Simulation summary

InAuAs2 in C2/m
functional: r²SCAN+SOC
theoretical electronic band gap: 0.00 eV

PtZn3 in Pmmn, (100) surface, 8.7 Å film
functional: OFR2
theoretical electronic band gap: 0.00 eV

ZnReF6 in R-3
functional: PBEsol
maximum local spin moment: 1.709 Bohr magnetons

Zr5Te6 in P-3m1, Cl substituting for Te (site 1 of 3), 1 in 18
functional: r²SCAN
N(E) within ~0.4 eV of EF: 0.563 states/eV per atom

CsNa2Bi(0001) in P-3m1, 11.4 Å film
functional: HSE06
theoretical smallest direct gap: 0.326 eV

Au3In3Sn in R-3
functional: PBEsol
remark: without LO-TO splitting
maximum zone-center phonon frequency (no LO-TO splitting): 149 cm⁻¹

In6GaP4As3 in P1, neutral Ga-on-P antisite (site 1 of 4), 28-atom cell
functional: r²SCAN+D3(BJ)-ATM
remark: doubtful
total magnetization of the cell: 0.218 Bohr magnetons
maximum local spin moment: 0.028 Bohr magnetons

MgZrZn2(110) in Fm-3m, 20.7 Å film
functional: HSE06
N(E) within ~0.2 eV of EF: 0.322 states/eV per atom